When the (1 1 0) facet of ZrHfN$_{2}$ [P4/mmm] (9.0 Å film) is calculated with BLYP, the work function is 2.3 eV.